DFT results

compound	functional	remark	Ec − EF at the interface [eV]	EF − Ev at the interface [eV]
L12 ScRh3(100)/tetragonal AlInAs2(001) [zincblende (100)] interface	r2SCAN+rVV10 with HSE06 band edges	this method failed a lab check: a barrier's change between two metals on one substrate	0.51	0.89